Simulation summary

[optB88-vdW] TaWS2Te2 (P-6m2): density of states within about 0.4 eV of the Fermi level = 0.660 states/eV per atom
[HSE06] tetragonal ScPd2Ni (#123), Cu dopant on a Ni site, 12.5% Cu substitution: density of states within about 0.4 eV of the Fermi level = 0.283 states/eV per atom, spin polarisation near the Fermi level = -10.90 %, largest spin moment on one atom = 0.961 μB
[GGA-PBEsol] rhombohedral Mg2YCu2Ge2 (#166): density of states within about 0.4 eV of the Fermi level = 0.224 states/eV per atom
[GGA-PBEsol] triclinic Ti4Ta3NbC8 (#2), S dopant on a C site (site 4 of 4), 1/16 substitution: density of states within about 0.4 eV of the Fermi level = 0.329 states/eV per atom
[r²SCAN] hexagonal MgYPd (#189): density of states within about 0.4 eV of the Fermi level = 0.717 states/eV per atom
[LDA] trigonal Y3Sb2Se (#164): density of states within about 0.4 eV of the Fermi level = 0.314 states/eV per atom
[HSE06] monoclinic LaYGe3 (#15), Lu dopant on an Y site, 1/6 substitution: density of states within about 0.4 eV of the Fermi level = 0.421 states/eV per atom
[r²SCAN] monoclinic MgCdTe2 (#12), neutral Te vacancy (next to 4 Cd and 2 Mg), 48-atom host supercell: density of states within about 0.4 eV of the Fermi level = 0.097 states/eV per atom
[SOGGA] monoclinic Ag2NiAlTe4 (#5): density of states within about 0.4 eV of the Fermi level = 0.633 states/eV per atom
[OFR2] Sr3AlO (Pm-3m), neutral O vacancy, 40-atom cell: density of states within about 0.4 eV of the Fermi level = 0.723 states/eV per atom
[HSE06] tetragonal HfIrRhSn (#119), neutral Hf vacancy, 32-atom host supercell (remark: doubtful): density of states within about 0.4 eV of the Fermi level = 0.256 states/eV per atom
[LDA] ZrTiSe4 (P2/m), Ca substituting for Ti, 1 in 4: density of states within about 0.4 eV of the Fermi level = 0.321 states/eV per atom
[r²SCAN] rhombohedral BaAg3Te3 (#148), Se dopant on a Te site, 1/12 substitution: density of states within about 0.4 eV of the Fermi level = 0.599 states/eV per atom
[r²SCAN] trigonal ScHfN (#156), neutral Hf vacancy, 27-atom host supercell: density of states within about 0.4 eV of the Fermi level = 0.661 states/eV per atom
[r2SCAN+SOC] orthorhombic Ni2InSn (#25), neutral Sn vacancy (site 2 of 3), 24-atom host supercell: density of states within about 0.4 eV of the Fermi level = 0.516 states/eV per atom
[OFR2] tetragonal Ra2HgAs2 (#127), Se dopant on an As site, 1/12 substitution: density of states within about 0.4 eV of the Fermi level = 0.358 states/eV per atom
[GGA-PBEsol] tetragonal Au2In2SnSb (#115), Bi dopant on a Sb site, 1/4 substitution: density of states within about 0.4 eV of the Fermi level = 0.413 states/eV per atom
[HSE06] rhombohedral Ba2Pd6SiP (#166), neutral Ba self-interstitial, 30-atom host supercell: density of states within about 0.4 eV of the Fermi level = 0.326 states/eV per atom
[r²SCAN] tetragonal MgCrIn5 (#123), Mn dopant on a Cr site, 1/4 substitution: density of states within about 0.4 eV of the Fermi level = 0.397 states/eV per atom, spin polarisation near the Fermi level = 2.13 %, net spin moment of the cell = 0.120 μB, largest spin moment on one atom = 3.778 μB
[v2-sregTM] HfRh6Al5 (C2/m): density of states within about 0.4 eV of the Fermi level = 0.403 states/eV per atom
[GGA-PBEsol] Mn2Ni5Si (Pbam), Mo substituting for Mn, 1 in 8: density of states within about 0.4 eV of the Fermi level = 0.732 states/eV per atom, spin polarisation near the Fermi level = -16.34 %, net spin moment of the cell = 34.2 μB, largest spin moment on one atom = 3.332 μB
[r2SCAN+SOC] tetragonal Ir2AuSi2 (#139): density of states within about 0.4 eV of the Fermi level = 0.197 states/eV per atom
[mBEEF] trigonal Hf2PdNi3Al2 (#156), neutral Pd self-interstitial, 32-atom host supercell: density of states within about 0.4 eV of the Fermi level = 0.536 states/eV per atom
[HSE06] orthorhombic Au13Cu3 (#38): density of states within about 0.4 eV of the Fermi level = 0.221 states/eV per atom
[HSE06] tetragonal TiNi9Sb2 (#123), neutral Ti vacancy, 48-atom host supercell (remark: doubtful: the average over energy may be far from the value at the Fermi level itself, and can even change the other way): density of states within about 0.4 eV of the Fermi level = 0.390 states/eV per atom
[optB88-vdW] triclinic NbMoS2Se2 (#2), neutral Mo-on-Se antisite (next to 2 Mo and 1 Nb), 24-atom host supercell: density of states within about 0.4 eV of the Fermi level = 0.430 states/eV per atom
[r2SCAN+D3(BJ)-ATM] tetragonal Pd2AgCu5 (#139), neutral Ag-on-Cu antisite (next to 2 Ag, 6 Cu and 4 Pd), 32-atom host supercell: density of states within about 0.4 eV of the Fermi level = 0.308 states/eV per atom
[GAM] Al3NiPt (P3m1): density of states within about 0.4 eV of the Fermi level = 0.264 states/eV per atom, energy of mixing from Al3Ni2 and Al3Pt2 in the P-3m1 structure = 5.779 meV/atom
[r2SCAN+rVV10] monoclinic V3Mo8 (#12), Cr dopant on a vanadium site (site 2 of 2), 1/9 substitution: density of states within about 0.4 eV of the Fermi level = 0.538 states/eV per atom
[r2SCAN+SOC] Ag2Cu (P4/nmm), Pd substituting for Ag (13-fold site), 1 in 16: density of states within about 0.4 eV of the Fermi level = 0.278 states/eV per atom
[r2SCAN+SOC] tetragonal Ba4AuGa (#123): density of states within about 0.4 eV of the Fermi level = 0.926 states/eV per atom
[vdW-DF-C09] tetragonal NbIr2Co (#123): density of states within about 0.4 eV of the Fermi level = 0.661 states/eV per atom